Calculated properties

B4CrV3 in Pmm2; r2SCAN; shear elastic modulus: 247 GPa; Young modulus: 579 GPa; Poisson's ratio σ: 0.17; crystallographic density Dx: 5.87 g cm⁻³; hydrostatic bulk modulus: 295 GPa; universal elastic anisotropy (AU): 0.11